At the HSE06 level, a neutral vacancy on the Ca sublattice in cubic Ca$_3$SbBr$_3$ (space group Pm-3m, No. 221) (28-atom supercell) shows a calculated largest energy gap near the Fermi level of 1.586 eV, a calculated electronic gap between occupied and empty levels of 0.418 eV, a total magnetization of the cell of 2 Bohr magnetons and a largest local magnetic moment (spin contribution) of 0.497 Bohr magnetons.
At the HSE06 level, a neutral vacancy on the Pd sublattice (8-fold site) in trigonal Bi$_2$Pd$_4$Sr$_3$Sb$_2$ (space group P-3m1, No. 164) (44-atom supercell) shows a DOS near E$_F$ (about ±0.4 eV) of 0.315 states/eV per atom.
At the r2SCAN level, a (100)-oriented surface of CrB-type ScSi (4.0 Å thick film) shows a DOS near E$_F$ (about ±0.2 eV) of 0.624 states/eV per atom.
According to MACE-MPA-0 (machine-learned potential), hexagonal W$_3$VB$_8$ (space group P6/mmm, No. 191) has an E$_f$ of -0.27 eV/atom.
At the SG4 level, Pt8TeSe7 (space group R3m) shows a calculated E$_{gap}$ of 0.00 eV.
According to PBEsol+D3(BJ), a (11-20)-oriented surface of trigonal In$_4$N$_3$As (space group P3m1, No. 156) (7.3 Å thick film) (remark: doubtful: it includes the strain energy of another functional's geometry) has a γ$_{surf}$ of 1.11 J/m2.
According to r2SCAN, a (010)-oriented surface of monoclinic BiSrO$_2$Cl (space group P2$_1$/m, No. 11) (4.2 Å thick film) has an ionization energy of 6.04 eV.
At the HISS level, a neutral vacancy on the In sublattice (4-fold site) in rhombohedral In$_4$BiCuSe$_8$ (space group R3m, No. 160) (28-atom supercell) (remark: doubtful: the moment doesn't fit the electron count, so bands are partly filled on this k-mesh) shows a calculated largest energy gap near the Fermi level of 0.766 eV, a calculated electronic gap between occupied and empty levels of 0.000 eV, a total magnetization of the cell of 1.25 Bohr magnetons and a largest local magnetic moment (spin contribution) of 0.125 Bohr magnetons.